S2 W1, nanosheet by GLLB-SC => theoretical E_gap 2.58 eV
orthorhombic Fe1 Mg1 O8 S2 [Amm2], 2/2 SL by PBEsol+U => theoretical E_gap 2.83 eV